First-principles data

r2SCAN on HSE06 geometries gives H_i–Ti_Hf in orthorhombic HfO2 [Pca21] (charge +2, spin 1/2, about C1 symmetry, nucleus: O with 3 Hf at 2.06 to 2.17 Å, 2.77 Å from the atom with the most spin) (remark: the electron may be partly the host's own) a ¹⁷O quadrupolar coupling constant C_Q of 0.90 MHz and a Voronoi atomic spin population ρ of 0.033 electrons. RPBE on r2SCAN geometries predicts that one impact of a neutral 25 eV Kr atom on unhydroxylated α-quartz SiO2(0001) terminated by siloxane bridges (incident along the normal, aimed at a point 0.1 Å from the highest Si atom, on a line that passes 1.57 Å from O at the top and 1.51 Å from O 0.1 Å below the top, slab at 0 K, at the moment of the greatest force on the projectile) (remark: not checked against measurements; one trajectory, not a mean) has a potential energy change ΔE_pot from the resting slab and far-off projectile of 13.99 eV.